First-principles data

Q: What does r2SCAN meta-GGA give for the O-site Cl dopant in amorphous InGaZnO (In/Ga/Zn = 1/4/1) (E_F at the conduction band edge, referenced to half the total energies of Cl₂ and O₂) (remark: a learned potential made the glass; not checked against measurements)?
A: The σ of the defect formation energy E^f over all sampled sites for q = +1 is 0.49 eV.